Computed values

DFT (LDA) predicts that Be-Hf co-doped wurtzite GaN with 8.33% Be and 8.33% Hf on the cation sites (zero stress, one Ga40Be4Hf4N48 special quasirandom structure (SQS), single-domain) (remark: the same calculation in r2SCAN+rVV10 missed its lab check) has a piezoelectric coefficient d33 of 4.1 pm/V, a piezoelectric coefficient d31 of -2.0 pm/V, a piezoelectric coefficient d15 of -3.3 pm/V and a d33,f with in-plane substrate clamping, along c of 2.87 pm/V. DFT-PBEsol predicts that La- and V-codoped o-Hf0.5Zr0.5O2 (Pca2₁), La at 9.38% and V at 9.38% of the cation sublattice (cell and ions relaxed to zero stress, single Hf13Zr13La3V3O64 SQS cell, single-domain state, 1 along the long axis, 3 along P measured from the fluorite phase) (remark: not checked against measurements; the polar phase is strongly distorted; uncertain, as one strain is very soft; functionals disagree widely) has a piezoelectric coefficient d33 of -16.9 pm/V. DFT-PBEsol predicts that polar orthorhombic Hf0.75Zr0.25O2 (space group 29) with cation-site Ba at 6.25% and compensating O vacancies on 3.12% of the O sublattice (cell and ions relaxed to zero stress, single Hf23Zr7Ba2O62 SQS cell, single-domain state, 1 along the long axis, 3 along P measured from the fluorite phase) (remark: not checked against measurements) has a piezoelectric coefficient d33 of -2.6 pm/V, a piezoelectric coefficient d31 of -2.1 pm/V, a piezoelectric coefficient d32 of -4.1 pm/V, a piezoelectric coefficient d15 of -4.1 pm/V, a piezoelectric coefficient d24 of 5.9 pm/V and a d33,f with in-plane substrate clamping, along c of -4.59 pm/V. DFT-HSE06 predicts that Be-Zr co-doped wurtzite GaN with 4.17% Be and 4.17% Zr on the cation sites (zero stress, one Ga44Be2Zr2N48 special quasirandom structure (SQS), single-domain) (remark: the same calculation in r2SCAN+rVV10 missed its lab check) has a piezoelectric coefficient d33 of 3.1 pm/V, a piezoelectric coefficient d31 of -1.5 pm/V, a piezoelectric coefficient d15 of -2.8 pm/V and a d33,f with in-plane substrate clamping, along c of 2.26 pm/V. DFT-r2SCAN gives Li-Ga co-doped wurtzite ZnO with 16.7% Li and 16.7% Ga on the cation sites (zero stress, one Zn32Li8Ga8O48 special quasirandom structure (SQS), single-domain) (remark: the same calculation in r2SCAN+rVV10 missed its lab check) a piezoelectric coefficient d33 of 12.4 pm/V, a piezoelectric coefficient d31 of -5.8 pm/V, a piezoelectric coefficient d15 of -12.1 pm/V and a d33,f with in-plane substrate clamping, along c of 6.94 pm/V. DFT-PBEsol predicts that Pca21-phase ZrO2 in which Ce fills adjacent cation planes normal to a in turn, on 12.5% of the cation sites (fully relaxed Zr28Ce4O64 supercell, single-domain, x_1 along the long axis and x_3 along P, with P referenced to fluorite) (remark: not checked against measurements) has a piezoelectric coefficient d33 of -4.2 pm/V, a piezoelectric coefficient d31 of -1.5 pm/V, a piezoelectric coefficient d32 of -3.5 pm/V, a piezoelectric coefficient d15 of -2.5 pm/V, a piezoelectric coefficient d24 of 10.0 pm/V and a d33,f with in-plane substrate clamping, along c of -5.90 pm/V. r2SCAN+rVV10 predicts that Y- and P-codoped o-HfO2 (Pca2₁), Y at 6.25% and P at 6.25% of the cation sublattice (cell and ions relaxed to zero stress, single Hf28Y2P2O64 SQS cell, single-domain state, 1 along the long axis, 3 along P measured from the fluorite phase) (remark: not checked against measurements) has a piezoelectric coefficient d33 of -3.9 pm/V, a piezoelectric coefficient d31 of -0.2 pm/V, a piezoelectric coefficient d32 of -5.5 pm/V, a piezoelectric coefficient d15 of 0.0 pm/V, a piezoelectric coefficient d24 of 1.8 pm/V and a d33,f with in-plane substrate clamping, along c of -5.64 pm/V. r2SCAN+rVV10 gives Ca- and Ta-codoped o-HfO2 (Pca2₁), Ca at 6.25% and Ta at 12.5% of the cation sublattice (cell and ions relaxed to zero stress, single Hf26Ta4Ca2O64 SQS cell, single-domain state, 1 along the long axis, 3 along P measured from the fluorite phase) (remark: not checked against measurements; the atoms moved further after the cell was relaxed, which leaves some stress) a piezoelectric coefficient d33 of -2.6 pm/V, a piezoelectric coefficient d31 of -3.3 pm/V, a piezoelectric coefficient d32 of -1.8 pm/V, a piezoelectric coefficient d15 of -1.9 pm/V, a piezoelectric coefficient d24 of 8.3 pm/V and a d33,f with in-plane substrate clamping, along c of -4.18 pm/V.